DFT results

DFT-PBEsol gives Na2NiCrF7 [Imma] (-0.5% biaxial strain in the (001) plane) (remark: doubtful) a hole mass (harmonic mean over directions) of 5.996 m_e.

DFT-HSE06 predicts that ordered CaHf0.5Ti0.5O3 [I4/m] has a calculated smallest direct gap of 4.627 eV.

optB86b-vdW predicts that nitrogen (N) [Cmcm] (at 3 GPa) has a volume of 15.0 Å³/atom.

DFT-r2SCAN gives Al2GeSe [I-42d] (-2.4% biaxial strain in the (001) plane, other dimensions held) a calculated band gap of 1.37 eV.

optB88-vdW predicts that C4H3N3 [Pc] (at 1.5 GPa) has a calculated band gap of 4.17 eV.

DFT-PBEsol predicts that K2Ga2As3 [P21/c] (+1.5% uniaxial strain along [100]) has a lowest optical phonon at the zone centre (negative if imaginary) of 27.42 cm⁻¹.

rev-vdW-DF2 predicts that Ag2MoTe4 [I-42m] has a volume of 30.6 Å³/atom.

MACE-MPA-0 (machine-learned potential) predicts that ZrNiGe4 [P4/mmm] (+2% biaxial strain in the (001) plane) (remark: doubtful: it relaxed to a cell whose proportions differ from the given one's by over 8%) has a volume of 18.9 Å³/atom.

PET-OMAD-S+D3(BJ) (machine-learned potential) gives RbMg4As3 [P4/mmm] a volume of 23.7 Å³/atom.

DFT-HSE06 predicts that Rb2LiAsF6 [Fm-3m] (remark: doubtful) has an electron effective mass of 1.38 m_e.

DFT-PBEsol predicts that Ba2CuAg3O4 [C2/m] (+2.4% biaxial strain in the (001) plane, other dimensions held) has an electron effective mass of 1.19 m_e.

PET-OMat-S (machine-learned potential) gives YMn3Ni2 [P6/mmm] (remark: not the ground state) a formation energy of -0.11 eV/atom.

r2SCAN+rVV10 predicts that SiSb4Te7 [P-3m1] (remark: doubtful: the gap is so narrow that the bands may be inverted) has a hole mass (harmonic mean over directions) of 0.054 m_e.

DFT-r2SCAN predicts that Nb2Mo5 [C2/m] (+3% biaxial strain in the (001) plane) has a volume of 16.8 Å³/atom.

SOGGA predicts that CoAuAgSn2 [P3m1] (spins ferromagnetic) has a formation energy of -0.01 eV/atom.

DFT-r2SCAN gives Ni3CuInBi [P-6m2] a lattice constant a of 4.389 Å, a lattice constant c of 5.319 Å, a density of 10.54 g/cm³ and a mean distance to the nearest neighbour of 2.541 Å.